DFT results

wurtzite HgSe (P63mc) / DFT (LDA) / frequency of the lowest Γ-point optical mode (negative values denote imaginary frequencies) 19.95 cm⁻¹
LaAg2 (Imma), on the lattice of LaZn2 / DFT-PBE / N(E) within ~0.2 eV of E<sub>F</sub> 0.727 states/eV per atom
Cs6OI4 (R-3c) / HSE06@PBE / computed bandgap energy 3.23 eV
LiPtCu (Imma) / DFT-PBEsol / average volume per atom 14.6 Å³/atom
AsBeLi (P6<sub>3</sub>/mmc) / DFT-PBE / elastic stiffness coefficient c<sub>13</sub> 10.36 GPa / elastic stiffness coefficient c<sub>33</sub> 45.91 GPa / elastic stiffness coefficient c<sub>44</sub> 17.18 GPa / Poisson's ratio (Voigt–Reuss–Hill average) 0.210 / longitudinal acoustic velocity (polycrystalline average) 5.479 km/s / S-wave velocity of the polycrystalline material 3.319 km/s
RuCo3Si4 (R3), +3% shear strain between [0001] and [1-100] / DFT-PBEsol / mean NN distance 2.303 angstrom / smallest first-neighbour distance of silicon 2.275 angstrom / distance from silicon to the furthest atom in its first coordination sphere 2.907 angstrom
ordered InTe<sub>0.5</sub>Se<sub>0.5</sub> (P6<sub>3</sub>mc) / HSE06@PBE / computed bandgap energy 0.67 eV
AlCu<sub>2</sub>Ni (P2/m), -1% biaxial strain in the (001) plane / DFT-PBE / distance from nickel to the furthest atom in its first coordination sphere 2.702 angstrom